With ωB97M-V//ωB97X-D3(BJ), we obtain for gaseous GaMe(CF3) (name: methyl(trifluoromethyl)gallium) a Ga 4p share of the orbital emptied by vertical ionization of 38 %, a Ga 4s share of the orbital emptied by vertical ionization of 26 %, a C 2p share of the orbital emptied by vertical ionization of 16 %, a C 2s share of the orbital emptied by vertical ionization of 5 %, a F 2p share of the orbital emptied by vertical ionization of 4 % and a share of the orbital emptied by vertical ionization that lies outside the free atoms' occupied shells of 8 %.

Calculations on Y-doped t-Hf0.5Zr0.5O2 (P42/nmc) with 6.25% cation substitution, 1.56% charge-compensating and 1.56% uncompensated O vacancies per O site (fully relaxed Hf15Zr15Y2O62 supercell, one special quasi-random structure) with r2SCAN+rVV10 (remark: not checked against measurements) yield a Hill bulk modulus of 202 GPa and a Hill shear modulus of 60 GPa.

With r²SCAN, we obtain for an In atom (bonded to 6 O; 3.91 Å from the defect) at interstitial H (charge +1; as a hydroxyl; nearest metals In at 2.7 Å, In at 2.8 Å, In at 2.8 Å, Ga at 3.0 Å and In at 3.2 Å) in indium gallium oxide (amorphous, 3 In per 1 Ga) (remark: such values missed their lab check, which had only other elements; a learned potential made the glass; includes a lasting rearrangement of the glass) a quadrupole coupling C_Q of ¹¹⁵In of -230 MHz and a field-gradient asymmetry η of 0.78.

Calculations on the gas-phase reaction Pd(allyl)2 → Pd(allyl) + allyl with PBE0-D3(BJ) yield a shortest Pd-C distance to the leaving ligand in the reactant of 2.126 Å, a longest Pd-C distance to the leaving ligand in the reactant of 2.170 Å, a total Wiberg-Mayer bond order to the leaving ligand of 0.99, a Bader charge on the leaving ligand in the reactant of -0.16 e and an electronic dissociation energy to unrelaxed fragments of 341 kJ/mol.

With ωB97M-V//r2SCAN+rVV10, we obtain for SiMe3(NHSiMe3) adsorbed on hydroxylated bixbyite Y2O3(111), with 3.1 bridging OH per nm² (molecular adsorption, coverage 0.52 nm⁻²) (remark: not checked against measurements) an adsorption energy (negative if bound) of -1.11 eV.

With DFT-LDA, we obtain for HfO2 (Pca2₁) doped with Sn at 6.25% of the cation sublattice (stress-free, one Hf30Sn2O64 SQS, most favourable unconstrained ferroelectric reversal path identified in a cell of 32 f.u.) (remark: not checked against measurements) a switching barrier of 59.1 meV per formula unit.

With GGA-PBEsol, we obtain for Mn at the Σ3 (111) symmetric tilt boundary about [1-10] in bcc Mo (substitutional at Mo site, 2.91 solute atoms/nm²) (remark: the functionals differ on the solute's moment) a magnetic moment of the Mn solute of 0.00 μB.

Calculations on SiCl4/a-SiO2 with 4.1 surface Si-CH3 groups per nm² (coverage 0.69 per nm², reacted: split into SiCl3 (on O) and Cl (on Si), 1 Si-Cl bond opened) with rev-vdW-DF2//r2SCAN+rVV10 (remark: not checked against measurements; one small patch, and a learned potential made the glass; other products may be lower) yield a reactive adsorption energy from the gas (negative if exothermic) of -1.51 eV.

Calculations on the gas-phase dissociative ionization e⁻ + GeMe3(OSiMe3) → GeMe3 + OSiMe3⁺ (rearranged) + 2 e⁻ with B2GP-PLYP-D3(BJ)//ωB97X-D3(BJ) (remark: not checked against measurements) yield a thermochemical threshold energy at 0 K of 10.81 eV.

Calculations on gaseous Al(OiPr) (name: isopropoxoaluminium) with ωB97M-V//ωB97X-D3(BJ) yield a Al 3s share of the orbital emptied by vertical ionization of 74 %, a Al 3p share of the orbital emptied by vertical ionization of 14 % and a root-mean-square radius of the orbital emptied by vertical ionization of 1.6 Å.

Calculations on a Zn atom (bonded to 4 O at 1.94 to 2.05 Å) in amorphous In-Ga-Zn oxide (In:Ga:Zn = 1:1:2) (defect-free, quenched sample 1) with r2SCAN with semicore states (remark: such values missed their lab check; a learned potential made the glass) yield a quadrupole coupling C_Q of ⁶⁷Zn of 18.8 MHz.

Calculations on gaseous [CaMe2]2 with PBE0-D3(BJ) yield a dipole moment of 9.25 D, a HOMO energy of -4.86 eV, a calculated HOMO-LUMO gap of 3.19 eV, a zero-point energy of 347.3 kJ/mol, a standard entropy at 298 K of 497 J/(mol K) and a harmonic wavenumber of the strongest infrared band of 478 cm-1.

With r2SCAN+rVV10, we obtain for Cu adatom on a free-standing 1T-HfS2 monolayer containing a single top-layer S vacancy (landing site for approach from below) a Bader charge of Cu of 0.36 e, a Hirshfeld moment of Cu of 0.01 μB, a net spin moment of 1 μB, a shortest Cu-S distance of 2.17 Å and a shortest Cu-Hf distance of 2.83 Å.

With optB88-vdW//rev-vdW-DF2, we obtain for SiFI3 on Si-terminated NbSi2(10-12) (remark: the same calculation in rev-vdW-DF2 missed its lab check on binding energies) a harmonic free energy of adsorption at 10 Pa (200 °C) of 0.53 eV, a harmonic free energy of adsorption at 10 Pa (300 °C) of 0.79 eV and a harmonic free energy of adsorption at 10 Pa (400 °C) of 1.06 eV.

With r2SCAN with semicore states, we obtain for an O atom (bonded to 3 Ga at 1.81 to 1.97 Å) in non-crystalline Ga2O3 (pristine structure from quench run 2) (remark: such values missed their lab check; a learned potential made the glass) a quadrupole coupling C_Q of ¹⁷O of 5.35 MHz.

Calculations on the gas-phase dissociative ionization e⁻ + HfCpMe2 → HfCpMe + CH3⁺ + 2 e⁻ with CCSD(T)//ωB97X-D3(BJ) (remark: not checked against measurements) yield a thermochemical threshold energy at 0 K of 12.88 eV.

With rev-vdW-DF2, we obtain for IrF on the silicon-terminated IrSi(011) surface, Miller index referred to axes b < a < c a shortest bond from adsorbate Ir to surface Si of 2.25 Å, a shortest bond from adsorbate Ir to surface Ir of 2.60 Å and a Ir-F bond length within the adsorbate of 1.93 Å.

Calculations on the F⁻ + SeF2⁺ ion-pair channel of gas-phase SeF3 under electron impact with B2GP-PLYP-D3(BJ)//ωB97X-D3(BJ) (remark: not checked against measurements) yield a thermochemical threshold energy at 0 K of 9.11 eV.

With ωB97M-V//r2SCAN+rVV10, we obtain for Zr(OMe)4 adsorbed on hydroxylated α-Al2O3(0001), with 15.3 bridging OH per nm² (molecular adsorption, coverage 0.73 nm⁻²) (remark: not checked against measurements; counts from the monomer, though the vapour can be largely dimers) an adsorption energy (negative if bound) of -1.86 eV.

With LAK on r2SCAN geometries, we obtain for an O atom (bonded to 2 In and 2 Zn; to 2 In and 1 Zn without the defect; 3.42 Å from the defect) at interstitial H (charge +1; as a hydroxyl; nearest metals Zn at 2.3 Å, Ga at 2.4 Å, Zn at 2.9 Å, Zn at 3.0 Å and In at 3.0 Å) in amorphous 2:1:1 indium-gallium-zinc oxide (remark: such values missed their lab check; a learned potential made the glass; the structure isn't a minimum in HSE06) a quadrupole coupling C_Q of ¹⁷O of -1.76 MHz.

With HSE06 on r2SCAN geometries, we obtain for an In atom (with a share of the trapped electrons; neighbours O at 2.28 and 2.30 Å; nearest metal Zn at 3.39 Å; 3.65 Å from the defect) at an O vacancy holding one H (charge -1; as H on metal; the missing O was bonded to 2 In and 1 Ga; nearest metals Ga at 1.6 Å, In at 2.3 Å, Ga at 3.3 Å, In at 3.6 Å and In at 3.7 Å) in amorphous InGaZnO4 of low density (4.75 g/cm³) (remark: such values missed their lab check, which had only other elements; a learned potential made the glass; metals trap two of the electrons, and in HSE06 such forms are almost never as stable as charge +1) a quadrupole coupling C_Q of ¹¹⁵In of 296 MHz and a field-gradient asymmetry η of 0.16.

With optB88-vdW//rev-vdW-DF2, we obtain for CHNH2 on Ru(10-11) (remark: the same calculation in rev-vdW-DF2 missed its lab check) a formation energy (against CH4(g), NH3(g) and H2(g)) of 0.28 eV.

With PBE0-D3(BJ)//ωB97X-D3(BJ), we obtain for the gas-phase dissociative electron attachment e⁻ + Htriaz → (CH3)2CHNN + NHiPr⁻ (parent molecule: 1,3-diisopropyltriazene) (remark: not checked against measurements) a thermochemical threshold energy at 0 K of 1.40 eV.

Calculations on a free-standing 0.95 nm diameter [110] nanowire of TaAs (I41md) (20 atoms per repeat, as Ta10As10) with r²SCAN (remark: partly reconstructed from the ideal cut) yield a density of states at the Fermi level (broadened, with the Fermi level inside its gap) of 0.390 states/(eV atom).